Simulation summary

hybrid DFT (HSE06) run on PbS₂ (I4/mcm), +3.6% uniaxial deformation along [100], cell otherwise fixed finished: computed VBM–CBM gap = 0.5 eV
optPBE-vdW run on TiWS2Te2 (P-6m2), +2% uniaxial strain along [11-20] finished: computed VBM–CBM gap = 0.0 eV
hybrid DFT (HSE06) run on Ti3W2Al (P4/mmm) finished: computed VBM–CBM gap = 0.0 eV
hybrid DFT (HSE06) run on IrV (Pmma) finished: computed VBM–CBM gap = 0.0 eV
DFT (LDA) run on Ta4ZnPd5 (Cmmm) finished: computed VBM–CBM gap = 0.0 eV
hybrid DFT (HSE06) run on AgScZr₂ (P4mm) finished: computed VBM–CBM gap = 0.0 eV
hybrid DFT (HSE06) run on CaCl₄InTl (Cm) finished: computed VBM–CBM gap = 4.0 eV
DFT (r2SCAN) run on BaY2Se3 (P-3m1), on the lattice of BaLa2Se3 finished: computed VBM–CBM gap = 0.0 eV
r2SCAN0 run on CsGeSbI6 (P312) finished: computed VBM–CBM gap = 3.9 eV
mBJ run on Bi₂Mg₂Sr (I4/mmm), +2% biaxial strain in (001), no Poisson relaxation finished: computed VBM–CBM gap = 0.4 eV
hybrid DFT (HSE06) run on BaSSe₃Sr₅Te₂ (Cm), uniaxially strained by -1.6% along [100] finished: computed VBM–CBM gap = 2.6 eV
hybrid DFT (HSE06) run on Al₅MoNbRh (Pmm2) finished: computed VBM–CBM gap = 0.0 eV